Calculated properties

Ir₆CoGa₅ (001) (Immm), 6.4-Å-thick slab; HSE06 hybrid DFT (remark: doubtful: it includes the strain energy of another functional's geometry); surface energy per unit area 1.90 J/m^2
Mg₅Zn (110) (P4/mmm), 11.2-Å-thick slab; DFT (PBEsol); surface energy per unit area 0.81 J/m^2
PtAg₅ (101̄0) (P6̄2m), 8.5-Å-thick slab; r2SCAN meta-GGA; surface energy per unit area 1.07 J/m^2
Y2Ni2Te (P-6m2), (11-20) surface, 4.0 Å film; DFT-LDA (remark: doubtful: it includes the strain energy of another functional's geometry); surface energy per unit area 1.31 J/m^2
TaMo₃ (100) (C2/m), 4.7-Å-thick slab; HSE06 hybrid DFT (remark: doubtful: it includes the strain energy of another functional's geometry); surface energy per unit area 3.72 J/m^2
CsCuAs (010) (C2/m), 6.2-Å-thick slab; r2SCAN+SOC (remark: doubtful: it includes the strain energy of another functional's geometry); surface energy per unit area 0.49 J/m^2
Ta6CrRu (I4/mmm), (100) surface, 8.9 Å film; DFT (PBEsol); surface energy per unit area 2.88 J/m^2
ScMo5 (Cmmm), (010) surface, 9.6 Å film; HSE06 hybrid DFT (remark: doubtful: it includes the strain energy of another functional's geometry); surface energy per unit area 4.50 J/m^2
Sn₃Sb₂As (100) (I4/mmm), 8.5-Å-thick slab; r2SCAN+SOC (remark: doubtful: it includes the strain energy of another functional's geometry); surface energy per unit area 0.35 J/m^2
Pd₂CuAl (100) (I4/mmm), 6.0-Å-thick slab; DFT (PBEsol); surface energy per unit area 1.81 J/m^2
ilmenite-type ZnTiO3 (R-3), (10-11) surface, 12.5 Å film; rigid-ion Morse (force field); surface energy per unit area 1.66 J/m^2
Ti₃RuPd₄ (110) (P4/mmm), 9.0-Å-thick slab; BEEF-vdW (remark: doubtful: it includes the strain energy of another functional's geometry); surface energy per unit area 1.69 J/m^2
IrAl₃ (110) (Pnma), 7.8-Å-thick slab; DFT (PBEsol); surface energy per unit area 1.60 J/m^2
HfAgZn (101̄0) (P6̄2m), 6.7-Å-thick slab; r2SCAN meta-GGA; surface energy per unit area 1.70 J/m^2
VNi₂Ga (100) (I4/mmm), 5.9-Å-thick slab; PET-OMat-S (machine-learned potential); surface energy per unit area 1.76 J/m^2
RhPt3 (I4/mmm), (100) surface, 3.9 Å film; MACE-MPA-0 (machine-learned potential); surface energy per unit area 1.99 J/m^2
CaCuSb (P63/mmc), (11-20) surface, 6.6 Å film; MACE-MPA-0 (machine-learned potential); surface energy per unit area 0.85 J/m^2
TiAl₂ (010) (Pmmn), 9.4-Å-thick slab; PET-MAD-S 1.6 (machine-learned potential); surface energy per unit area 1.66 J/m^2
NiAs-type palladium monotelluride (112̄0), 8.3-Å-thick slab; DFT (PBEsol); surface energy per unit area 0.62 J/m^2
TiPdGe (112̄0) (P6̄m2), 4.3-Å-thick slab; r2SCAN+rVV10 (remark: doubtful: it includes the strain energy of another functional's geometry); surface energy per unit area 1.84 J/m^2
AgCoF₄ (010) (Cmmm), 14.5-Å-thick slab; PBEsol+U (remark: not the ground state); surface energy per unit area 0.25 J/m^2
Au₃InGaSb (001) (P2₁/m), 8.1-Å-thick slab; r2SCAN+D3(BJ) (remark: doubtful: it includes the strain energy of another functional's geometry); surface energy per unit area 0.82 J/m^2
Ag₂SnS₂Te (100) (Cmc2₁), 12.3-Å-thick slab; DFT-LDA (remark: doubtful: it includes the strain energy of another functional's geometry); surface energy per unit area 0.30 J/m^2
PdNiSn2 (P-3m1), (10-10) surface, 13.9 Å film; HSE12s (remark: doubtful: it includes the strain energy of another functional's geometry); surface energy per unit area 1.05 J/m^2
ZnMoN₂ (112̄0) (P6₃/mmc), 5.8-Å-thick slab; DFT-LDA (remark: doubtful: it includes the strain energy of another functional's geometry); surface energy per unit area 2.92 J/m^2
Ta₅Mo (101̄0) (P3̄m1), 8.0-Å-thick slab; r2SCAN meta-GGA; surface energy per unit area 3.07 J/m^2
Mg₂ZnN₂ (110) (I4/mmm), 8.8-Å-thick slab; r2SCAN meta-GGA; surface energy per unit area 0.72 J/m^2
Hg2Zn3Se3Te2 (Cm), (010) surface, 4.2 Å film; r2SCAN+D3(BJ)-ATM (remark: doubtful: it includes the strain energy of another functional's geometry); surface energy per unit area 0.30 J/m^2
Ta12Cr (R-3m), (10-11) surface, 4.6 Å film; r2SCAN+SOC (remark: doubtful: it includes the strain energy of another functional's geometry); surface energy per unit area 2.61 J/m^2
WCo₂Al (110) (P4/mmm), 3.8-Å-thick slab; DFT (PBEsol); surface energy per unit area 2.97 J/m^2
CaIrB (110) (C2/m), 10.9-Å-thick slab; HISS (remark: doubtful: it includes the strain energy of another functional's geometry); surface energy per unit area 1.20 J/m^2
Ir₂Ni (001) (Pnma), 11.8-Å-thick slab; HSE06 hybrid DFT (remark: doubtful: it includes the strain energy of another functional's geometry); surface energy per unit area 2.65 J/m^2